Calculated properties

formula	space group	system	functional	remark	formation energy [eV]
YRh2PdGa4	R-3m	neutral Ga vacancy (10-fold site), 32-atom cell, from the pure elements	r²SCAN+D3(BJ)	doubtful	1.47
NiAl	P-3m1, #164	neutral missing Ni atom (VNi) (next to 12 Ni), 54-atom supercell, Al-rich conditions	GGA-PBEsol	-	1.56
Ti2Pt9Ge	P4/mmm, #123	neutral O interstitial (O(i)), relative to the pure elements, supercell of 24 atoms	GGA-PBEsol	-	4.24
MgPt6Al	P4/mmm, #123	neutral missing Al atom (VAl), relative to the pure elements, supercell of 32 atoms	r²SCAN+SOC	-	3.55
SrIn4Ga3	P4/mmm, #123	neutral In-on-Ga antisite (InGa) (8-fold site), relative to the pure elements, supercell of 32 atoms	r²SCAN	-	0.18
CuIn2AsTe2	I-4m2, #119	neutral Cu-on-In antisite (CuIn), relative to the pure elements, supercell of 30 atoms	PBEsol+D3	doubtful: it includes the strain energy of another functional's geometry	1.47
Y3Zr3TaN8	R-3m, #166	neutral Ta self-interstitial (Ta(i)), relative to the pure elements, supercell of 60 atoms	GGA-PBEsol	doubtful	-0.81
ScRhCu2	P4/mmm, #123	neutral missing Rh atom (VRh), relative to the pure elements, supercell of 32 atoms	r²SCAN	-	2.47
Fe6BGe2	P-62m	neutral Ge vacancy, 27-atom cell, from the pure elements	GGA-PBEsol	-	2.35
Sr2Rh3Zn	R-3m, #166	neutral missing Zn atom (VZn), relative to the pure elements, supercell of 24 atoms	optB88-vdW	doubtful: it includes the strain energy of another functional's geometry	2.20
Sc3Sb2S	P-3m1, #164	neutral missing Sb atom (VSb), relative to the pure elements, supercell of 24 atoms	PET-OMat-S (machine-learned potential)	-	2.60
TiNb14Al	P4/mmm	neutral Nb vacancy (site 1 of 5), 32-atom cell, from the pure elements	MACE-MPA-0 (machine-learned potential)	-	2.58
Hf2ZrAgN	P4/mmm	neutral B interstitial, 30-atom cell, from the pure elements	vdW-DF	doubtful: it includes the strain energy of another functional's geometry	-0.03
MgZn7S5Se3	P3m1, #156	neutral missing Zn atom (VZn) (site 3 of 7), relative to the pure elements, supercell of 48 atoms	PET-OMAD-S (machine-learned potential)	-	3.71
ordered In0.375Ga0.625As	Fmm2, #42	neutral missing In atom (VIn) (site 1 of 2), relative to the pure elements, supercell of 32 atoms	HSE	doubtful: it includes the strain energy of another functional's geometry	3.99
MgGa2Se2Te2	P1, #1	neutral missing Ga atom (VGa) (site 1 of 2), relative to the pure elements, supercell of 35 atoms	GGA-PBEsol	-	2.62